Computed values

According to ωB97X-D3(BJ), the gas-phase reaction WOCl4 + CH3C(O)OH → WO(CH3C(O)O)Cl3 + HCl has a bond length r(W–Cl) (reactant 1, reacting bond) of 2.28 Å, a Mayer's bond order for the reacting tungsten-chlorine bond in the first-listed reactant of 1.10, a Hirshfeld charge of W in the first reactant of 0.69 e, a H–O interatomic distance for the bond undergoing reaction in the second reactant of 0.97 Å and a Mayer's bond order for the reacting hydrogen-oxygen bond in the second-listed reactant of 0.95.